Within vdW-DF3-opt2, the (101) facet of Ta₂Ge in I4/mcm, #140 (slab thickness = 10.0 Å) (remark: doubtful: it includes the strain energy of another functional's geometry) is found to have a surface energy of 2.30 J/m².